{"formula": "bare monoclinic HfO2(001)", "case": "surface Hf atom (bonded to 5 O, and to 2 F of the adsorbate; 0.9 Å below the adsorbate-free surface's top heavy atom) beside intact adsorbed MoF6, coverage 0.95 per nm²", "xc": "HSE06 ΔSCF on r2SCAN+rVV10 geometries", "remark": "its lab check passed, but had no case like this; the surface is metastable, as it has a lower form; partly dissociated, with a bond stretched by over 18%; at best metastable, as a reacted form is lower; a bond of the surface opens; less sure for a transition metal in a compound", "ΔEB(Hf 4f7/2) relative to the substrate line [eV]": 0.57}